Computed values

According to r²SCAN+rVV10, SrCuScTeSe2 (space group Cmcm) (remark: elastically unstable) has an elastic stiffness C11 of 123 GPa, an elastic stiffness C12 of 34.4 GPa, an elastic stiffness C13 of 17.7 GPa, an elastic stiffness C22 of 72.0 GPa, an elastic stiffness C23 of 22.7 GPa and an elastic stiffness C33 of 95.9 GPa. At the r²SCAN level, the 121Sb Mössbauer spectrum of IrSbS (space group Pbca) shows a Sb Mössbauer isomer shift with respect to InSb of 0.50 mm/s, a signed quadrupole coupling constant (QCC) of Sb of -17.55 mm/s, a principal EFG component V_zz at the Sb site of 40.0 ×10²¹ V/m² and an asymmetry parameter of the electric field gradient at Sb of 0.11.